{"formula": "YAlN2", "sg": "P4/mmm, tetragonal", "xc": "PBE+D2", "hole effective mass mh* harmonically averaged over directions [m₀]": 0.189}